Calculated properties

Sc2TiZnN (P4/mmm) by r2SCAN+rVV10 => density of electronic states g(E) within roughly 0.2 eV on either side of the Fermi level 0.443 states/eV per atom
tetragonal Y₃Ru₂Sn (No. 123) by r2SCAN => density of electronic states g(E) within roughly 0.2 eV on either side of the Fermi level 0.406 states/eV per atom, isotropic shear modulus μ (Hill approximation) 36.42 GPa, modulus of elasticity (Hill average) 96.80 GPa, C11 163.2 GPa, C12 61.51 GPa, C13 77.72 GPa
tetragonal Ti₂CrAg (No. 123), on the lattice of Zr2CrAg by WC => density of electronic states g(E) within roughly 0.2 eV on either side of the Fermi level 1.043 states/eV per atom
La3Ru2Pb3 (C2/m) by PBEsol => density of electronic states g(E) within roughly 0.2 eV on either side of the Fermi level 0.600 states/eV per atom, isotropic shear modulus μ (Hill approximation) 30.74 GPa, modulus of elasticity (Hill average) 80.68 GPa, Hill-averaged Poisson ratio 0.312, polycrystalline P-wave velocity 3.371 km/s, isotropic aggregate V_S 1.762 km/s
Pb2MgZnSe4 (Pmmm), on the lattice of Pb2CdZnSe4 by revTPSS => density of electronic states g(E) within roughly 0.2 eV on either side of the Fermi level 0.152 states/eV per atom
Zr6RuRh (I4/mmm) by HSE06 => density of electronic states g(E) within roughly 0.2 eV on either side of the Fermi level 0.638 states/eV per atom
monoclinic Ag₂HgPbS₂Te₂ (No. 5) by PBEsol => density of electronic states g(E) within roughly 0.2 eV on either side of the Fermi level 0.253 states/eV per atom
trigonal HfTaSnS₆ (No. 156), on the lattice of HfTaSnSe6 by LDA => density of electronic states g(E) within roughly 0.2 eV on either side of the Fermi level 0.314 states/eV per atom
tetragonal RhPtAg₂Al₄ (No. 99) by HSE06 => density of electronic states g(E) within roughly 0.2 eV on either side of the Fermi level 0.292 states/eV per atom
cubic IrRe₃ (No. 221) by SOGGA (remark: doubtful) => density of electronic states g(E) within roughly 0.2 eV on either side of the Fermi level 0.661 states/eV per atom, average v_F 5.654 10⁵ m/s
rhombohedral ordered FrPdBr₁.₅Cl₁.₅ (No. 166) by r2SCAN (remark: doubtful: a missing or small moment may come from starting with too little spin, or none) => density of electronic states g(E) within roughly 0.2 eV on either side of the Fermi level 0.249 states/eV per atom
tetragonal Ru₅Au (No. 123), on the lattice of Pt5Au by vdW-DF-cx => density of electronic states g(E) within roughly 0.2 eV on either side of the Fermi level 1.251 states/eV per atom
ZnPd2In (Fm-3m) by PBEsol => density of electronic states g(E) within roughly 0.2 eV on either side of the Fermi level 0.368 states/eV per atom, average v_F 9.653 10⁵ m/s, isotropic shear modulus μ (Hill approximation) 22.26 GPa, modulus of elasticity (Hill average) 63.66 GPa, C11 154.9 GPa, C12 149.9 GPa
orthorhombic NbRuIrCu (No. 47), +2.4% biaxial strain in the (001) plane, other dimensions held by revTPSS => density of electronic states g(E) within roughly 0.2 eV on either side of the Fermi level 0.950 states/eV per atom, average v_F 2.822 10⁵ m/s, strain energy per atom 27.87 meV atom⁻¹, average of the two in-plane principal stresses (tension taken as positive) 12.72 GPa
tetragonal U₂Ir₂In (No. 127) by rev-vdW-DF2+SOC => density of electronic states g(E) within roughly 0.2 eV on either side of the Fermi level 2.076 states/eV per atom, maximum local spin moment 0.464 μB, maximum absolute local orbital moment 0.825 μB
1T-TiSe₂, +1.5% uniaxial strain along [11-20] by r2SCAN+rVV10 => density of electronic states g(E) within roughly 0.2 eV on either side of the Fermi level 0.226 states/eV per atom, average v_F 3.132 10⁵ m/s
tetragonal TaAsSe (No. 129), on the lattice of UAsSe by HSE06 => density of electronic states g(E) within roughly 0.2 eV on either side of the Fermi level 0.391 states/eV per atom
tetragonal ZrNbGa (No. 139), +2% uniaxial strain along [110] by r2SCAN => density of electronic states g(E) within roughly 0.2 eV on either side of the Fermi level 0.828 states/eV per atom, strain energy per atom 5.463 meV atom⁻¹, applied uniaxial stress (σ > 0 for tension) 4.862 GPa
orthorhombic BiSb₃S₃Te₃ (No. 44), at 2 GPa by r2SCAN => density of electronic states g(E) within roughly 0.2 eV on either side of the Fermi level 0.495 states/eV per atom
Cs2KVBr6 (Fm-3m) by PBEsol (remark: doubtful: the average over energy may be far from the value at the Fermi level itself, and can even change the other way) => density of electronic states g(E) within roughly 0.2 eV on either side of the Fermi level 0.758 states/eV per atom
MgReS4 (Cmmm) by PBEsol => density of electronic states g(E) within roughly 0.2 eV on either side of the Fermi level 0.568 states/eV per atom, spin polarization around the Fermi energy 2.74 %, maximum local spin moment 0.631 μB
tetragonal La₂Li₃AlGa₄ (No. 115) by SCAN => density of electronic states g(E) within roughly 0.2 eV on either side of the Fermi level 0.571 states/eV per atom
tetragonal YPdAl₅ (No. 123), +1% uniaxial strain along [100] by PBEsol => density of electronic states g(E) within roughly 0.2 eV on either side of the Fermi level 0.312 states/eV per atom, strain energy per atom 0.956 meV atom⁻¹, applied uniaxial stress (σ > 0 for tension) 1.711 GPa
NiAs-type IrSn (No. 194), at 3 GPa by r2SCAN => density of electronic states g(E) within roughly 0.2 eV on either side of the Fermi level 0.364 states/eV per atom, average v_F 8.360 10⁵ m/s